Task: estimate the transition-state theory on RPBE//r2SCAN+rVV10 result for the reaction CH3* + H* → CH4(g) (recombinative desorption) at two top atoms that face each other across a trough (Ge-CH3 and Ge-H) on otherwise H-covered Ge(110) (1.36 nm² cell) (remark: r2SCAN+rVV10 missed its lab check on barriers; a state with two lone dangling bonds may have a lower, spin-polarized form).
Answer: log k (base 10, s⁻¹) relative to the beginning of the reaction pathway, T = 300 °C -4.3, log k (base 10, s⁻¹) relative to the beginning of the reaction pathway, T = 400 °C -1.7 and log k (base 10, s⁻¹) relative to the beginning of the reaction pathway, T = 500 °C 0.2

Task: estimate the transition-state theory on rev-vdW-DF2//r2SCAN+rVV10 result for the reaction O-SnBr3* + H2O → O-SnBr2(OH)* + HBr (co-reactant's ligand exchange; following O-H* + SnBr4 → O-SnBr3* + HBr; the grafted Sn is bonded to one O of the surface) on SiO2(101) (α-cristobalite, 4.9 single silanols/nm²) (1.63 nm² supercell) (remark: r2SCAN+rVV10 missed its lab check on barriers; the products lie above the transition state).
Answer: log10(kf/s⁻¹) at 300 °C starting from the adsorbed pre-reaction complex 4.0 and log10(kf/s⁻¹) at 400 °C starting from the adsorbed pre-reaction complex 5.2